With TASK, we obtain for interstitial H near the interface of HfO2/SiO2 on Si(110) (1.7 Å into the amorphous SiO2 from interface 4, the lower (110) face of Si against SiO2, bonded to 1 O at charge +1, bonded to 2 Hf at charge -1) (remark: one site in one model; one charge is only metastable; the H stays a proton, with its electrons on the stack's own atoms; a charge may be bound only by the small cell; the same calculation in HSE06 missed its lab check) a +1/0 trap level above the silicon valence band edge of 1.35 eV.

Calculations on the Si2N• dangling-bond center near the nitrided SiO2/Si(001) interface (at a depth of 2.0 Å in amorphous SiO2 from interface 2) with TASK (remark: one site in one model; one charge is only metastable; the same calculation in HSE06 missed its lab check) yield a 0/-1 trap level above the silicon valence band edge of -0.67 eV.